Task: estimate the r2SCAN result for a (011)-oriented surface of orthorhombic yttrium molybdate (Pbcn, #60) (terminated by O (out of 3 O), with O, MoO, O, O, O, 2 O (out of 3 O) and O beneath).
Answer: perpendicular relaxation of the outermost oxygen atoms away from the slab's central plane -1.79 Å

Task: estimate the r²SCAN+U result for the (100) surface of BaMnO(BO3) (Pnma) (ending in half a plane of O over B).
Answer: perpendicular relaxation of the outermost oxygen atoms away from the slab's central plane -0.44 Å